Within GGA-PBEsol, a film with its surfaces parallel to the (10-10) planes of potassium hexafluororhodate(IV) (ca. 10 Å thick) is found to have a workfunction of 5.3 eV.

Ga on the Al site in tetragonal aluminium orthophosphate (space group I-4) (1/5 substitution) was studied in r2SCAN+rVV10, where its substitution energy E_sub equals 3.3 eV.

A sheet of BiSbSe2Te was studied in revPBE+D3(BJ), where its calculated maximum bandgap in the neighbourhood of the Fermi energy equals 0.808 eV and its calculated HOMO-LUMO gap equals 0.808 eV.

Within GGA-PBEsol, the (110) beta-lithium aluminide surface (4.5 Å thick film) is found to have an electronic density of states near the Fermi level (within about 0.2 eV) of 0.325 states/eV per atom.

The (010) surface of CoNiGeSi (space group P21/m) (9.7 Å film) was studied in GGA-PBE, where its workfunction equals 4.6 eV.

The (11-20) surface of Ba2OS (space group P3m1) (4.6 Å film) was studied in HSE06@PBE, where its electron affinity χ equals 1.5 eV.

the (010) C54 titanium disilicide surface (10.2 Å thick film) was studied in GGA-PBEsol, where its electronic density of states near the Fermi level (within about 0.2 eV) equals 0.536 states/eV per atom.

Within AM05, orthorhombic InAgTeSe (space group Pmm2) is found to have a cell volume per atom of 30 Å³ per atom.

Within MEAM (force field), monoclinic PdCo6 (space group C2/m) is found to have a Voigt–Reuss–Hill shear modulus of 96.07 GPa, an E_VRH of 252.5 GPa, a Voigt-Reuss-Hill Poisson ratio ν_VRH of 0.314, an isotropic aggregate VP of 6.176 km s⁻¹, a transverse sound velocity vt of the polycrystalline aggregate of 3.214 km s⁻¹ and a Debye temperature from elastic constants of 471.2 K.

ZnSiN2 (space group R3m) was studied in DFT-LDA (remark: doubtful: it includes the strain energy of another functional's geometry), where its formation energy from the elements equals -1.0 eV atom⁻¹.

Within DFT-LDA, orthorhombic WSiGe (space group Pmmn) (remark: doubtful: it includes the strain energy of another functional's geometry) is found to have a formation energy from the elements of -0.2 eV atom⁻¹.

Within optB88-vdW, orthorhombic Sc5Y3N8 (space group Pmm2) is found to have a calculated HOMO-LUMO gap of 0.041 eV.

rhombohedral Ni2FeBi3S8 (space group R-3m) was studied in GGA-PBE (remark: doubtful), where its electronic density of states near the Fermi level (within about 0.4 eV) equals 0.681 states/eV per atom, its spin polarization near EF equals 17.65 %, its largest single-site spin moment (m_max) equals 3.065 μ_B and its energy of mixing ΔE_mix (reference states: Bi3Fe3S8 and Bi3Ni3S8, both in space group R-3m) equals -22.17 meV atom⁻¹.

Within GGA-PBE, the (11-20) rhombohedral scandium orthoaluminate surface (space group R3c) (7.7 Å thick film) is found to have a γ_surf of 1.4 J m-2.

Within r²SCAN, C substituting for N (next to 2 Hf and 4 Sc) in HfSc3N4 (space group Pm-3m) (1 in 16) is found to have an electronic density of states near the Fermi level (within about 0.4 eV) of 0.129 states/eV per atom.

zinc-blende GaAs (space group F-43m) was studied in PET-MAD-S 1.6 (machine-learned potential), where its Voigt–Reuss–Hill shear modulus equals 40.69 GPa, its E_VRH equals 100.3 GPa, its c11 equals 99.96 GPa, its c12 equals 43.82 GPa, its c44 equals 52.19 GPa and its Voigt-Reuss-Hill Poisson ratio ν_VRH equals 0.233. Experimentally, GaAs (F-43m) has a shear modulus of 48.8 GPa (zincblende, isotropic polycrystal average), a Young's modulus of 120 GPa (zincblende), a C11 of 118.8 GPa (zinc blende), a C12 of 53.8 GPa (zincblende, 300 K, recommended value), a C44 of 59.6 GPa (zincblende) and a Poisson's ratio of 0.24.